Calculated properties

Crystal & Case & Functional & Remark & ²H NMR quadrupolar coupling parameter C_Q [MHz] & Quadrupolar asymmetry parameter ηQ \\
\hline
low-density amorphous InGaZnO4 (5.24 g/cm³) & H atom (neighbours Ga at 1.67 Å (which has 3 O), Zn at 1.89 Å (3 O); nearest O at 2.70 and 2.76 Å) at an O vacancy holding one H (charge +1; as H on metal; the missing O was bonded to 1 In, 2 Ga and 1 Zn; nearest metals Ga at 2.0 Å, Ga at 2.0 Å, Zn at 2.1 Å, In at 2.4 Å and Zn at 3.7 Å) & LAK on r2SCAN geometries & such values missed their lab check, which had only other elements; a learned potential made the glass; the structure isn't a minimum in HSE06 & 0.064 & 0.11 \\